Calculated properties

Crystal	Symmetry	Case	Theory	Remark	Energy relative to the ferromagnetically initialized state [meV per Co atom]
PbCoS2	P4/nmm	spins alternating (100) planes	DFT-r2SCAN	doubtful: it includes the strain energy of another functional's geometry	-28.29